{"formula": "ordered Sn0.5Si0.25Ge0.25O2", "sg": "Cmmm", "xc": "DFT-PBEsol", "longest center-to-vertex distance in the Si coordination polyhedron [Å]": 1.846}
{"formula": "ordered Sn0.5Si0.5Ge4C", "sg": "Cm", "case": "(010) plane strained biaxially by +0.8%", "xc": "DFT-PBEsol", "longest center-to-vertex distance in the Si coordination polyhedron [Å]": 1.896, "lattice strain perpendicular to the (010) planes [%]": -0.455}
{"formula": "CoNiSi4", "sg": "C2/m", "case": "+3% uniaxial strain along [001]", "xc": "DFT-PBE", "longest center-to-vertex distance in the Si coordination polyhedron [Å]": 2.830, "average lateral strain [%]": -0.833}
{"formula": "SnGeSi", "sg": "Pmm2", "case": "+0.75% [001] uniaxial strain", "xc": "DFT (r2SCAN)", "longest center-to-vertex distance in the Si coordination polyhedron [Å]": 2.590, "average lateral strain [%]": -0.205}